DFT results

Within rev-vdW-DF2, the band of the O-H stretch of hydrogen-bonded OH bonded to Si (the lower in wavenumber of 2 such; one mode per cell) at the reacting site before the step O-H* + SiMe3(NEt2) → O-SiMe2(NEt2)* + CH4 on amorphous SiO2 with 4.1 OH per nm² (1.5 nm² cell) (remark: such values missed their lab check in r2SCAN+rVV10; one small patch, and a learned potential made the glass) is found to have a harmonic vibrational frequency of 3288 1/cm.